## tetragonal ordered Ba0.5Sr0.5MgCoGa2 (P4/mmm), superlattice with 2/2 periodicity
HISS results
density of states within about 0.4 eV of the Fermi level: 0.462 states/eV per atom

## monoclinic ordered Mg0.75Zn0.25Se0.5S0.5 (Pm), superlattice with 2/2 periodicity
HSE06 results
mean distance from S to its 4 nearest neighbours: 2.437 Å
mean distance from Se to its 4 nearest neighbours: 2.536 Å

## orthorhombic Co2 Fe1 Ir4 Mn1 (Pmmm), superlattice with 1/1 periodicity
PBEsol+SOC results
density of states within about 0.4 eV of the Fermi level: 1.218 states/eV per atom
largest spin moment on one atom: 2.284 μB
largest orbital moment on one atom, in size: 0.123 μB

## rhombohedral Ag3 Cu3 Pt2 (R-3m), superlattice with 1/1 periodicity
PBEsol results
energy of formation: 0.04 eV per atom

## tetragonal Si4 Ta1 V1 (P4/mmm), superlattice with 1/1 periodicity
r²SCAN results
density of states within about 0.4 eV of the Fermi level: 0.325 states/eV per atom

## tetragonal Co1 Fe1 Ni2 (P4/mmm)
EAM (force field) results
shear modulus (Hill average): 63.65 GPa
Young's modulus (Hill average): 168.7 GPa
elastic constant C11: 197.3 GPa
elastic constant C12: 144.7 GPa
elastic constant C13: 141.2 GPa
elastic constant C33: 197.1 GPa

## cubic Co2 Ga1 Nb1 (Fm-3m)
PBEsol results
net moment: 0.50 μB per atom
experimental value: saturation moment per atom 0.347 μB (L2_1)

## AlB2-type NbB2 (P6/mmm)
BEEF-vdW results
calculated band gap: 0.00 eV
experimental value: band gap 0 eV (AlB2 type, a metal, no gap)

## orthorhombic Ba1 Mg1 N1 Sr1 Zn1 (Pmmm), superlattice with 3/3 periodicity
r²SCAN results
mean distance from Sr to its 2 nearest neighbours: 2.733 Å

## rhombohedral Ge2 Ta3 Ti3 (R32), superlattice with 1/1 periodicity
r²SCAN results
energy of formation: -0.31 eV per atom

## ZrTiTe2 (P-6m2), 1 + 1 superlattice
SCAN results
calculated band gap: 0.00 eV

## tetragonal Sn1 Ti6 Zn1 (P4/mmm), superlattice with 2/2 periodicity
r²SCAN results
energy of formation: -0.20 eV per atom

## BaCa2SnO (P4/mmm)
MACE-MPA-0+D3(BJ) (machine-learned potential) results
shear modulus (Hill average): 32.95 GPa
Young's modulus (Hill average): 81.69 GPa
elastic constant C11: 79.42 GPa
elastic constant C12: 47.84 GPa
elastic constant C13: 25.45 GPa
elastic constant C33: 114.8 GPa

## monoclinic Ba2 Ca1 Mg1 Pb2 (P21/c), superlattice with 2/2 periodicity
r²SCAN results
energy of formation: -0.69 eV per atom

## monoclinic Au1 Cu1 Ni1 Sr1 (Pm), superlattice with 1/1 periodicity
r²SCAN results
mean distance from Cu to its 6 nearest neighbours: 2.520 Å
mean distance from Au to its 6 nearest neighbours: 2.583 Å

## orthorhombic ordered Zr0.5Ti0.5PtSi2 (Amm2), superlattice with 1/1 periodicity
r²SCAN results
density of states within about 0.4 eV of the Fermi level: 0.282 states/eV per atom

## trigonal Al1 Au1 Hf1 Ni1 (P-3m1)
r²SCAN results
energy of formation: -0.63 eV per atom

## rhombohedral ordered Ba0.5Sr0.5LaNO (R3m), superlattice with 1/1 periodicity
r²SCAN results
hole mass (harmonic mean over directions): 1.629 m_e

## orthorhombic ordered BaGa3Si0.5Ge0.5 (Aem2), superlattice with 2/2 periodicity
BEEF-vdW results
remark: doubtful: it includes the strain energy of another functional's geometry
energy of formation: -0.38 eV per atom

## trigonal Ag1 Cd1 P2 Sc1 (P3m1)
PET-OMat-S (machine-learned potential) results
shear modulus (Hill average): 40.04 GPa
Young's modulus (Hill average): 103.2 GPa
elastic constant C11: 142.1 GPa
elastic constant C12: 59.88 GPa
elastic constant C13: 54.27 GPa
elastic constant C33: 115.0 GPa

## tetragonal Ir2 Ni3 (I4/mmm)
PBEsol results
energy of formation: 0.05 eV per atom

## Pb2CdHgS3Se (R3m), 2 + 2 superlattice
HSE06 results
density: 7.776 g/cm³
mean distance to the nearest neighbour: 2.835 Å
lattice constant a: 4.095 Å
lattice constant c: 79.62 Å
mean distance from Cd to its 6 nearest neighbours: 2.796 Å
mean distance from Hg to its 6 nearest neighbours: 2.813 Å

## orthorhombic Au1 Cs1 Te1 (Cmcm)
LDA results
hole mass (harmonic mean over directions): 0.648 m_e

## Co2Cu2NiAg (Amm2), 1 + 1 superlattice
r²SCAN results
remark: doubtful: it relaxed to a cell whose proportions differ from the given one's by over 8%
volume: 12.4 Å³ per atom

## Hf2IrPdSi2 (Pmc21), 1 + 1 superlattice
PBEsol results
density of states within about 0.4 eV of the Fermi level: 0.507 states/eV per atom

## triclinic ordered Ba0.5Ca0.5Se0.25S0.25Te0.5 (P-1), superlattice with 2/2 periodicity
r²SCAN results
remark: doubtful
mean electron mass: 0.41 electron masses

## delafossite CuGaO2 (R-3m)
HSE06 results
energy of formation: -1.43 eV per atom

## FeCo2Ni2 (P4/n), 2 + 2 superlattice
PBEsol results
density of states within about 0.4 eV of the Fermi level: 1.113 states/eV per atom
spin polarisation near the Fermi level: -52.93 %
largest spin moment on one atom: 2.619 μB

## rhombohedral O2 Pd1 Zn1 (R-3m)
RPA@r2SCAN results
energy of formation: -0.79 eV per atom

## monoclinic Ag1 Au1 Hf1 Hg1 Li2 (Pm), superlattice with 1/1 periodicity
HSE06 results
density of states within about 0.4 eV of the Fermi level: 0.314 states/eV per atom

## orthorhombic As2 Cr1 Mn1 (Pmn21)
LDA results
density of states within about 0.4 eV of the Fermi level: 0.665 states/eV per atom
spin polarisation near the Fermi level: -15.22 %
largest spin moment on one atom: 2.374 μB

## orthorhombic Mn1 Pd2 Si1 (Cmcm)
MACE-MPA-0 (machine-learned potential) results
remark: doubtful: it relaxed to a cell whose proportions differ from the given one's by over 8%
volume: 14.7 Å³ per atom